Simulation summary

When ordered Sc0.5In0.5N (space group No. 33) is calculated with a search for surface states (r²SCAN) (remark: may differ on a face or cut of like energy), the computed energy depth to which empty surface states extend into the bandgap is 0.35 eV, the computed extent of occupied surface states into the band gap is 0.44 eV and the computed combined extension of occupied and unoccupied surface states into the gap is 0.79 eV.